Simulation summary

HSE06 gives a threefold-coordinated Ga atom with one dangling bond and three N neighbours, near the interface between SiO₂ and the polar faces of GaN (in the GaN, 0.7 Å away from interface 1 with SiO₂, gallium face (0001)) (remark: one site in one model; this method failed its lab check on Si and SiC) an effective correlation energy U_eff at charge state 0 of 0.76 eV.

HSE06 (relaxed in HSE06) predicts that O_i in a-In-Ga-Zn-O (In:Ga:Zn = 2:1:1) (at a site where it rests at charge 0 as a peroxide ion, with O bonded to Ga at 1.87 Å, In at 2.22 Å, and O bonded to Zn at 2.12 Å, In at 2.13 Å, In at 2.50 Å) (remark: a learned potential made the glass; not checked against measurements, and a related check on crystals missed; one site in one model; includes a lasting rearrangement of the glass) has an effective correlation energy U of -0.63 eV.